Calculated properties

DFT (r2SCAN) run on SnCo2Mn [Fm-3m, no. 225] finished: unit cell dimension a = 5.951 Å; vs lab value: a = 6 Å (L2_1 Heusler, bulk)
hybrid DFT (HSE06) run on SnPb3S3Se [R3m, no. 160] finished: unit cell dimension a = 4.228 Å, unit-cell parameter c = 41.46 Å, volumetric mass density = 7.104 g/cc, mean NN distance = 2.965 Å, shortest interatomic distance d_min = 2.912 Å
DFT (r2SCAN) run on Ni2Nb [Fd-3m, no. 227], point defect Al_Ni, 1/16 substitution finished: unit cell dimension a = 6.756 Å, ⟨d⟩ from the doped site to its 6 NNs = 2.383 Å, atomic volume change ΔΩ/Ω_0 = 1.053 %
DFT (r2SCAN) run on Ta2MgS4 [Imm2, no. 44] finished: unit cell dimension a = 3.346 Å, b = 13.38 Å, unit-cell parameter c = 5.736 Å
DFT (PBEsol) run on Ni3Si [Pm-3m], Au substituting for Si, 25% Au finished: unit cell dimension a = 3.511 Å, ⟨d⟩ from the doped site to its 12 NNs = 2.545 Å, atomic volume change ΔΩ/Ω_0 = 4.394 %
DFT (PBEsol) run on MgZn3STe3 [Amm2] finished: unit cell dimension a = 4.229 Å, b = 8.477 Å, unit-cell parameter c = 11.99 Å, volumetric mass density = 4.907 g/cc, mean NN distance = 2.531 Å, average bond length from Zn to its 4 closest atoms = 2.575 Å
DFT (r2SCAN) run on ZnRhCa [C2/m, no. 12] finished: unit cell dimension a = 9.162 Å, b = 5.270 Å, unit-cell parameter c = 5.666 Å
DFT (r2SCAN) run on ScGe2 [C2/c, no. 15] finished: unit cell dimension a = 3.865 Å, b = 15.09 Å, unit-cell parameter c = 3.786 Å
DFT (PBEsol) run on CaRu4Ge6 [I-42m] finished: unit cell dimension a = 6.452 Å, unit-cell parameter c = 9.114 Å, volumetric mass density = 7.705 g/cc, mean NN distance = 2.459 Å, shortest interatomic distance d_min = 2.362 Å
DFT (r2SCAN) run on In9Ir2Ba [P6/mmm, no. 191], point defect Zn_In (10-fold site), 1/18 substitution finished: unit cell dimension a = 8.909 Å, unit-cell parameter c = 4.273 Å, ⟨d⟩ from the doped site to its 10 NNs = 3.037 Å, atomic volume change ΔΩ/Ω_0 = -1.240 %
DFT (r2SCAN) run on LaZrGe [I4/mmm] finished: unit cell dimension a = 4.289 Å, unit-cell parameter c = 16.62 Å
DFT (r2SCAN) run on tetragonal SrTiO3 [I4/mcm], Bi substituting for Sr, 25% Bi finished: unit cell dimension a = 5.539 Å, unit-cell parameter c = 7.898 Å, atomic volume change ΔΩ/Ω_0 = 1.662 %
DFT (r2SCAN) run on Ru2LaMgGe2 [P4mm, no. 99] finished: unit cell dimension a = 4.304 Å, unit-cell parameter c = 6.463 Å
DFT (r2SCAN) run on C40 CrSi2 [P6222, no. 180], point defect Te_Cr, 1/9 substitution finished: unit cell dimension a = 4.492 Å, unit-cell parameter c = 6.416 Å, ⟨d⟩ from the doped site to its 10 NNs = 2.693 Å, atomic volume change ΔΩ/Ω_0 = 7.459 %
r²SCAN+D3(BJ) run on HfSeTe [P-3m1, no. 164] finished: unit cell dimension a = 3.858 Å, unit-cell parameter c = 13.00 Å, volumetric mass density = 7.631 g/cc, mean NN distance = 2.734 Å, average layer-to-layer distance = 6.500 Å
DFT (PBEsol) run on NiMgSi3 [C2/m, no. 12], point defect Al_Ni, 1/10 substitution finished: unit cell dimension a = 3.756 Å, b = 21.46 Å, unit-cell parameter c = 3.810 Å, ⟨d⟩ from the doped site to its 5 NNs = 2.411 Å, atomic volume change ΔΩ/Ω_0 = 1.219 %
DFT (r2SCAN) run on cubic Hf3N4 [I-43d, no. 220], point defect W_Hf, 1/12 substitution finished: unit cell dimension a = 6.678 Å, ⟨d⟩ from the doped site to its 8 NNs = 2.277 Å, atomic volume change ΔΩ/Ω_0 = -1.294 %
DFT (r2SCAN) run on Al4GaInAs6 [P3m1, no. 156], point defect Sb_As (site 1 of 6), 1/24 substitution finished: unit cell dimension a = 4.067 Å, unit-cell parameter c = 20.11 Å, ⟨d⟩ from the doped site to its 4 NNs = 2.600 Å, atomic volume change ΔΩ/Ω_0 = 1.091 %
DFT (r2SCAN) run on orthorhombic BaSi2 [Pnma, no. 62], point defect Ti_Si (site 2 of 3), 1/16 substitution finished: unit cell dimension a = 8.985 Å, b = 6.842 Å, unit-cell parameter c = 11.55 Å, ⟨d⟩ from the doped site to its 3 NNs = 2.648 Å, atomic volume change ΔΩ/Ω_0 = 0.182 %
DFT (r2SCAN) run on CaCu2S2 [P-3m1], Se substituting for S, 1 in 18 finished: unit cell dimension a = 3.905 Å, unit-cell parameter c = 6.523 Å, ⟨d⟩ from the doped site to its 4 NNs = 2.496 Å, atomic volume change ΔΩ/Ω_0 = 0.807 %
DFT (PBEsol) run on Ag7Al [Immm] finished: unit cell dimension a = 5.709 Å, b = 5.718 Å, unit-cell parameter c = 8.060 Å, volumetric mass density = 9.870 g/cc, mean NN distance = 2.853 Å, average bond length from Al to its 12 closest atoms = 2.855 Å
DFT (r2SCAN) run on Ti2ScBa3O9 [P-3m1, no. 164] finished: unit cell dimension a = 5.736 Å, unit-cell parameter c = 7.038 Å
DFT (PBEsol) run on NaCl-type SnSe, point defect Br_Se, 1/16 substitution finished: unit cell dimension a = 5.966 Å, ⟨d⟩ from the doped site to its 6 NNs = 3.100 Å, atomic volume change ΔΩ/Ω_0 = 1.057 %
DFT (r2SCAN) run on Al2In4P3As3 [Cm, no. 8] finished: unit cell dimension a = 7.169 Å, b = 4.149 Å, unit-cell parameter c = 20.33 Å, volumetric mass density = 4.564 g/cc, mean NN distance = 2.488 Å, average bond length from As to its 4 closest atoms = 2.579 Å
DFT (r2SCAN) run on SnPb4SeTe4 [R-3m, no. 166] finished: unit cell dimension a = 4.546 Å, unit-cell parameter c = 55.70 Å
DFT (r2SCAN) run on Ni4Re [I4/m, no. 87] finished: unit cell dimension a = 5.618 Å, unit-cell parameter c = 3.535 Å, volumetric mass density = 12.53 g/cc, mean NN distance = 2.490 Å, average bond length from Re to its 12 closest atoms = 2.503 Å
DFT (r2SCAN) run on ordered AlP0.75As0.25 [P-4m2, no. 115], point defect Si_Al (next to 4 P), 1/16 substitution finished: unit cell dimension a = 3.917 Å, unit-cell parameter c = 10.91 Å, ⟨d⟩ from the doped site to its 4 NNs = 2.302 Å, atomic volume change ΔΩ/Ω_0 = -0.883 %
DFT (r2SCAN) run on BiCsN [C2/m, no. 12], point defect P_N, 1/8 substitution finished: unit cell dimension a = 9.802 Å, b = 5.397 Å, unit-cell parameter c = 8.918 Å, average distance from the dopant site to its nearest neighbor = 1.546 Å, atomic volume change ΔΩ/Ω_0 = -2.451 %
DFT (r2SCAN) run on In2NP [Pmm2] finished: unit cell dimension a = 3.834 Å, b = 11.81 Å, unit-cell parameter c = 5.320 Å
DFT (r2SCAN) run on SnS2 [I41/amd, no. 141], point defect C_S, 1/16 substitution finished: unit cell dimension a = 7.370 Å, unit-cell parameter c = 10.42 Å, ⟨d⟩ from the doped site to its 3 NNs = 2.233 Å, atomic volume change ΔΩ/Ω_0 = -0.448 %
DFT (r2SCAN) run on W3Mo3Pt2 [P4mm] finished: unit cell dimension a = 3.954 Å, unit-cell parameter c = 7.927 Å
DFT (r2SCAN) run on ilmenite-type ZnSiO3, point defect Ga_Zn, 1/8 substitution finished: unit cell dimension a = 4.750 Å, unit-cell parameter c = 14.03 Å, ⟨d⟩ from the doped site to its 3 NNs = 1.952 Å, atomic volume change ΔΩ/Ω_0 = 1.914 %